Simulation summary

monoclinic zirconium oxide, silicon–titanium complex (Si_Zr–Ti_Zr), charge +1, spin 1/2, about C1 symmetry, nucleus: Zr with 7 O at 2.04 to 2.27 Å, 2.24 Å from the atom with the most spin by hybrid DFT (HSE06) (remark: a lower, rearranged state exists; the isotropic part is numerically unsure by about 3 MHz; the isotropic part lacks core polarization) => isotropic ⁹¹Zr hyperfine coupling a 6.11 MHz